First-principles data

Compound  Space group  Method  Volume [Å³/atom]
Zn₁₃Y  No. 226  r2SCAN meta-GGA  15